formula & system & functional & remark & result \\
\hline
AlCl3 adsorbed on Al/Sc-terminated Al3Sc(111) precovered with 2.5 Me-amd per nm² & 2.03 nm² cell, Me-amd: N,N'-dimethylacetamidinate & rev-vdW-DF2 & the layer rearranges into a higher form than its reference, and a lower one may exist & nearest-neighbor distance from adsorbate Al to surface Al 2.71 angstrom; d_min(Al–Sc), adsorbate Al to surface Sc 3.02 angstrom; d_min(Cl–Sc), adsorbate Cl to surface Sc 2.66 angstrom; d_max(Al-Cl) within the adsorbate 2.26 angstrom \\
Al(C2H5)2F adsorbed on the (10-11) facet of Ni2Al3 with Al as the terminating layer & - & rev-vdW-DF2 & - & nearest-neighbor distance from adsorbate Al to surface Al 2.65 angstrom; d_min(F–Al), adsorbate F to surface Al 1.83 angstrom; d(Al–C) in the adsorbate 1.99 angstrom; largest C-C bond length inside the adsorbate 1.54 angstrom; d(Al–F) in the adsorbate 1.90 angstrom \\